We ran DFT (PBE) on a (0001) film of SiO2 (about 7 Å thick, with Se for the outermost O) and found that its IP is 6.41 eV.
We ran DFT (PBE) on the (11$\bar{2}$0) rhombohedral RbLuOS surface in R3m, no. 160 (5.5 Å slab) and found that its conduction band minimum below the vacuum level is 2.23 eV.
We ran r2SCAN+rVV10 on the (11$\bar{2}$0) rhombohedral MgCdSe$_{2}$ surface in R3m, no. 160 (10.8 Å slab) (remark: doubtful: it includes the strain energy of another functional's geometry) and found that its specific surface energy is 0.55 J/m².
When the (010) monoclinic SnGeO$_{4}$ surface in P2$_{1}$/c, no. 14 (9.9 Å slab) is calculated with PBE0@PBE, the conduction band minimum below the vacuum level is 6.12 eV.